Task: estimate the PBEsol on HSE06 geometries result for a substitutional Pd impurity at the Hf site in m-HfO$_{2}$ (charge +2, spin 1, about C1 symmetry, nucleus: O with 3 Hf at 2.06 to 2.12 Å, 4.68 Å from the atom with the most spin).
Answer: isotropic hyperfine parameter a for ¹⁷O -4.50 MHz, axial component of the ¹⁷O hyperfine tensor, (A∥ − A$_{iso}$)/2 -9.63 MHz, ¹⁷O quadrupolar coupling constant C$_{Q}$ -1.30 MHz and net unpaired spin inside the atomic Voronoi polyhedron 0.126 electrons